Simulation summary

r2SCAN+rVV10 predicts that fcc Au(111)/fluorite-type HgF2(111), lattice match 2 (remark: this method failed a lab check: work of separation) has a work of separation of 0.923 J/m^2.
r2SCAN+rVV10 gives cubic NaBr(100)/orthorhombic BaZnOS(010) a work of separation of 0.280 J/m^2, a shortest distance across the interface of 2.84 Å and an interface dipole of -0.691 eV.